interstitial H near the polar-face SiO₂/4H-SiC interfaces, model 3, 0.1 Å into the amorphous SiO2 from interface 2, the C face, (000-1), of 4H-SiC against SiO2, bonded to 1 C at charge +1, bonded to 1 Si at charge -1 / HSE (remark: one site in one model; shallow levels aren't counted; its depth differs with its charge) / favored charge state with the Fermi energy at the 4H-SiC VBM 1 e / most stable charge state when E_F lies at the CBM of 4H-SiC -1 e